Calculated properties

GaAl$_{2}$PAs$_{2}$ in Imm2, no. 44 was studied in PET-MAD-S 1.6+D3(BJ) (machine-learned potential), where its formation energy equals -0.57 eV per atom.

A sheet of BiSbSeTe$_{2}$ in R3m, no. 160 (3L) was studied in PET-OMAD-S+D3(BJ) (machine-learned potential), where its cleavage energy equals 0.71 J/m².

Within GGA-PBEsol, Ta$_{2}$W$_{2}$Mo intermetallic in Cm, no. 8 is found to have a computed band gap of 0.00 eV.

Within GGA-PBE, ordered Pt$_{2}$Si$_{0.5}$Ge$_{0.5}$ in I4$_{1}$/amd, no. 141 (remark: doubtful: it includes the strain energy of another functional's geometry) is found to have an energy of mixing from Pt2Si and Pt2Ge in the I4/mmm structure of 12.66 meV/atom.

the (100) AlBP$_{2}$ surface in C2/m, no. 12 (11.8-Å-thick slab) was studied in GGA-PBEsol, where its work function equals 5.27 eV.

the (010) BaNCSCl surface in P2$_{1}$/m, no. 11 (4.6-Å-thick slab) was studied in GGA-PBEsol, where its surface energy equals 0.21 J/m².

Sb at the Ge position in ordered Ge$_{1.5}$Si$_{1.5}$N$_{4}$ in R3, no. 146 (site fraction 1/6) was studied in PBE+D3 (remark: doubtful: it includes the strain energy of another functional's geometry), where its substitution energy equals 4.12 eV.

A sheet of GeSb$_{2}$Se$_{2}$Te$_{2}$ in R3m, no. 160 (thickness 1 layer) was studied in SevenNet-l3i5 (machine-learned potential) (remark: doubtful: it includes the strain energy of another functional's geometry), where its formation energy equals -0.18 eV per atom.